Calculated properties

[HISS] O-site vacancy in 5:1 In:Nb amorphous oxide (cation atomic ratio), Fermi level at the conduction band edge, relative to ½O2 (remark: a learned potential made the glass; not checked against measurements; single trapped electrons weren't searched, and may be lower in hybrids; some of its traps are shallow in r2SCAN, and may ionise in a larger cell; at some sites another trap is over 1 eV lower): standard deviation of the defect formation energy across sites (q = 0) = 0.75 eV
[DD-PBE0] one H sitting in an O vacancy of amorphous In-Si oxide having In:Si = 5:1, Fermi level at Ec, μ referenced to ½E[O2] and ½E[H2] (remark: a learned potential made the glass; not checked against measurements): standard deviation of the defect formation energy across sites (q = +1) = 0.42 eV
[HISS] one H sitting in an O vacancy of amorphous Ga-Sn oxide having Ga:Sn = 1:1, Fermi level at Ec, μ referenced to ½E[O2] and ½E[H2] (remark: a learned potential made the glass; not checked against measurements): standard deviation of the defect formation energy across sites (q = +1) = 0.31 eV
[HISS] amorphous gallium zinc oxide (Ga:Zn = 5:1 in atomic ratio) with interstitial chlorine, Fermi level at the conduction band edge, relative to ½Cl2 (remark: a learned potential made the glass; not checked against measurements): standard deviation of the defect formation energy across sites (q = -1) = 0.29 eV
[DD-PBE0] amorphous indium gallium oxide (In:Ga = 1:5 in atomic ratio) with interstitial chlorine, Fermi level at the conduction band edge, relative to ½Cl2 (remark: a learned potential made the glass; not checked against measurements): standard deviation of the defect formation energy across sites (q = -1) = 0.44 eV
[DD-PBE0] interstitial H in amorphous In-Ga-Mg oxide (In:Ga:Mg = 1:1:1), Fermi level at the conduction band minimum, against ½H2 (remark: a learned potential made the glass; not checked against measurements): standard deviation of the defect formation energy across sites (q = +1) = 0.28 eV, site-to-site standard deviation of the defect formation energy (q = -1, hydride only for q = -1) = 0.27 eV
[HSE06 (relaxed in HSE06)] N_O in amorphous In-Ga-Zn-O (In:Ga:Zn = 1:1:4), Fermi level at Ec, μ referenced to ½E[N2] and ½E[O2] (remark: a learned potential made the glass; not checked against measurements, and a related check on crystals missed): standard deviation of the defect formation energy across sites (q = +1) = 0.37 eV